| Compound | Space group | System | Method | Remark | Result |
|---|---|---|---|---|---|
| gaseous BMe2(OCH2CF3) | - | name: dimethyl(2,2,2-trifluoroethoxy)borane | ωB97M-V//ωB97X-D3(BJ) | - | energy of the relaxed cation relative to the cation at the neutral geometry -0.82 eV |
| a-SiO2 with an OH site density of 4.1 sites/nm² | - | trimethylaluminium adsorbed on a full inhibitor layer of acetic acid (bound by AcOH + OH* → C2H3O2* + H2O; 3.4 per nm²), simulation cell cross-section 1.45 nm² | ωB97M-V//r2SCAN+rVV10 | not checked against measurements; one patch of a glass that a learned potential made; the slab has a lower form | molecular adsorption energy (negative if bound) -1.23 eV |
| proton bound to O at the 180° domain wall on (11-20) in R3c LiNbO3 | - | Y wall, defect charge +1, fractional position (0.875, 0.25, 0.625) in the non-polar parent's rhombohedral cell, areal density one defect per 82 Å² | r2SCAN on r2SCAN+rVV10 geometries | not checked against measurements; uncorrected for its images' field, which can attract the wall | energy barrier for the DW to step through the point defect, easy direction of motion 0.028 eV; energy barrier for the DW to step through the point defect, hard direction of motion 0.113 eV; overall energy barrier for the domain wall to pass the defect, easier direction 0.556 eV; highest overall energy barrier for domain-wall motion past the defect in the harder direction 0.595 eV |
| amorphous indium gallium zinc oxide with an atomic ratio of In:Ga:Zn = 2:1:3 | - | Zn atom (neighbours O at 1.90, 1.98 and 1.98 Å; H at 1.76 Å; nearest metal Zn at 2.99 Å; 1.76 Å from the defect) at an O vacancy holding one H (charge -1; as H on metal; the missing O was bonded to 2 In and 2 Zn; nearest metals Zn at 1.9 Å, In at 1.9 Å, Zn at 2.3 Å, In at 2.6 Å and Zn at 3.7 Å) | LAK on r2SCAN geometries | such values missed their lab check; a learned potential made the glass; it may ionize in a larger cell; metals trap two of the electrons, and in HSE06 such forms are almost never as stable as charge +1 | ⁶⁷Zn quadrupole coupling constant (C_Q) 24.2 MHz; EFG asymmetry parameter η 0.82 |
| amorphous form of InGaZnO4 | - | 12 O atoms (those within 4 Å of the defect) at an O vacancy (charge 0; the missing O was bonded to 1 In, 1 Ga and 1 Zn; nearest metals Ga at 1.7 Å, Zn at 1.8 Å, In at 2.4 Å, Zn at 3.2 Å and In at 3.4 Å) | DFT-r2SCAN | not checked against measurements; a learned potential made the glass | initial-state contribution to the mean oxygen 1s binding-energy shift from the same atoms in the absence of the defect 0.06 eV |
| N dangling bond (backed by three Ga) with added H near the interface of SiO2 on the polar faces of GaN | - | depth 1.1 Å in the GaN, N-polar (000-1) face against SiO2, interface 2 | DFT-r2SCAN | one site in one model; a lower structure may be missing; not checked against measurements | energy required to remove the H atom to a free neutral atom at fixed defect charge 0 4.60 eV; energy cost of removing the bound H as a free atom with the Fermi energy at the valence band edge Ev of GaN 4.60 eV; energy released on binding a free H atom with the Fermi level in the middle of the GaN band gap 4.60 eV; binding energy with respect to free atomic hydrogen for a Fermi level at the GaN conduction-band edge (positive means favourable) 3.56 eV |
| Si(111):H with one H on every top-layer Si atom, after uptake of 5.2 HF per nm² | - | 1.15 nm^2 surface supercell | HSE06//r2SCAN+rVV10 | a rebuilt layer, which a real surface needn't reach; r2SCAN+rVV10 missed its lab check on level shifts | ΔV_vac relative to the unmodified surface, referenced to the bulk-like potential in the slab interior 0.87 eV |
| dissociation of adsorbed SiFI2 into adsorbed SiFI and I on Si/Ti-terminated C54 TiSi2(131) (a < b < c setting) | - | - | harmonic transition-state theory on RPBE//rev-vdW-DF2 | the barrier may be far too high, as the path may not begin at the reactant's lowest pose | log10 of the rate constant of the forward reaction in s⁻¹ at 200 °C 9.9; log10 of the rate constant of the forward reaction in s⁻¹ at 300 °C 10.3; log10 of the rate constant of the forward reaction in s⁻¹ at 400 °C 10.5; log10 of the backward rate constant in site⁻¹ s⁻¹ at 300 °C and unit coverages 3.8 |
| perovskite SrHfO3 with 1 Sr replaced by La and 1 O by N in a supercell of 8 formula units | - | 0 K clamped monodomain response, lowest-energy atomic arrangement found, zero-stress geometry in Pm, axes apc ≤ bpc ≤ cpc | DFT (LDA) | the same calculation in r2SCAN+rVV10 missed its lab check | isotropic average of the static dielectric tensor 30.0; static dielectric constant along a 29.5; static permittivity in the b direction 29.0; static dielectric constant along c 31.5 |
| cymene adsorbed on Ru(10-11) | - | cymene: p-cymene | rev-vdW-DF2 | this method missed its lab check | chemisorption or physisorption energy (negative if bound) -2.98 eV; ΔE_form (ref. CH4(g) and H2(g)) 5.63 eV |
| 2H-MoTe2 | P63/mmc | interstitial P | r2SCAN+rVV10 with HSE06 band edges | a lower state may be missing; a charge may not be stable; a further charge may be stable | upper limit of the stable charge-state range 1 e; lower end of the stable charge-state range -1 e |
| alpha-Al2O3 | - | H_{i}-Hf_{Al} complex, charge -2, C1 symmetry, local vibrational mode: the 3rd highest of 3, a bend or wag of H across its bonds to Al and Hf | HSE06 at r2SCAN's lattice | - | harmonic wavenumber ν̃ 1111 cm^-1 |
| gaseous CBrI | - | name: bromoiodomethylene | CCSD(T)//ωB97X-D3(BJ) | - | vertical ionization potential 9.06 eV; IP_ad 8.47 eV |
| Cl_i in a-Ga-Zn-O (Ga:Zn = 2:1) | - | at a site where it rests at charge -1 as a chloride ion, with Cl bonded to Zn at 2.48 Å, Zn at 2.56 Å, Ga at 2.70 Å, Zn at 2.77 Å, Fermi level at the conduction band minimum, against ½Cl2 | HSE06 (relaxed in HSE06) | a learned potential made the glass; not checked against measurements; one site in one model | energy of formation for charge state -1 -1.95 eV |
| the aqueous cleavage of the Si-N bond of Si(NH2)3-NHSiF3 (a cluster model of silicon nitride) by HF | - | 3 further explicit waters, etchant at 1 mol/L, associative path | PBE0-D3(BJ)/SMD//B3LYP-D4 | this method missed its lab check; in ωB97M-V/SMD it lies below a neighboring minimum, so is no barrier from that side | Gibbs free energy change from the isolated reactants to the second transition state (involving 2 H transfers) at 25 °C -22.4 kJ/mol |
| single Ir adatom at a B-type step on Ir(111) with Ti in every other edge site | - | - | transition-state theory on PBEsol with r2SCAN+rVV10's prefactor | the same calculation in r2SCAN+rVV10 missed its lab check on barriers; the adatom is metastable, as it's lower once it enters or rearranges the surface; the added element's arrangement is assumed | per-path rate constant for interlayer hopping down the step at 25 °C 5.8 s⁻¹; per-path rate constant for interlayer hopping down the step at 100 °C 1200 s⁻¹; per-path rate constant for interlayer hopping down the step at 250 °C 540000 s⁻¹; per-path rate constant for interlayer hopping down the step at 400 °C 1.6e+07 s⁻¹ |